{"formula": "Sn2O", "sg": "P4_2/mnm", "xc": "r2SCAN", "ρ [g/cm^3]": 6.478, "mean NN distance [Å]": 2.322, "lattice parameter a [Å]": 6.524, "lattice constant c [Å]": 3.052, "average distance from the Sn site to its 3 nearest neighbors [Å]": 2.502}
{"formula": "SrMoWS6", "sg": "C2/m", "xc": "HSE06", "ρ [g/cm^3]": 4.374, "mean NN distance [Å]": 2.385, "lattice parameter a [Å]": 5.940, "cell parameter along the b axis [Å]": 10.63, "lattice constant c [Å]": 13.57, "angle between the a and c axes of the conventional cell [°]": 97.39}
{"formula": "GaGeTe3", "sg": "P-31m", "xc": "r²SCAN+rVV10", "ρ [g/cm^3]": 5.820, "mean NN distance [Å]": 2.599, "lattice parameter a [Å]": 6.961, "lattice constant c [Å]": 7.142, "average distance from the Ga site to its 6 nearest neighbors [Å]": 2.869}
{"formula": "CuAu5", "sg": "C2/m", "xc": "r2SCAN", "ρ [g/cm^3]": 17.42, "mean NN distance [Å]": 2.743, "lattice parameter a [Å]": 9.650, "cell parameter along the b axis [Å]": 2.928, "lattice constant c [Å]": 7.706, "angle between the a and c axes of the conventional cell [°]": 113.4}
{"formula": "SrCaY2O8", "sg": "Cm", "xc": "r2SCAN", "ρ [g/cm^3]": 4.248, "mean NN distance [Å]": 1.943, "lattice parameter a [Å]": 14.22, "cell parameter along the b axis [Å]": 3.787, "lattice constant c [Å]": 6.810, "angle between the a and c axes of the conventional cell [°]": 112.5}
{"formula": "Cd3HgZn4S8", "sg": "R3m", "xc": "HSE06", "ρ [g/cm^3]": 4.826, "mean NN distance [Å]": 2.406, "lattice parameter a [Å]": 3.990, "lattice constant c [Å]": 79.06, "average distance from the S site to its 4 nearest neighbors [Å]": 2.455}
{"formula": "AgCo7", "sg": "P-6m2", "xc": "r2SCAN", "ρ [g/cm^3]": 9.390, "mean NN distance [Å]": 2.475, "lattice parameter a [Å]": 5.096, "lattice constant c [Å]": 4.092, "average distance from the Ag site to its 12 nearest neighbors [Å]": 2.557}
{"formula": "ZrW4Se10", "sg": "P-3m1", "xc": "r²SCAN+rVV10", "ρ [g/cm^3]": 8.309, "mean NN distance [Å]": 2.574, "lattice parameter a [Å]": 3.442, "lattice constant c [Å]": 31.49, "average distance from the Zr site to its 6 nearest neighbors [Å]": 2.636}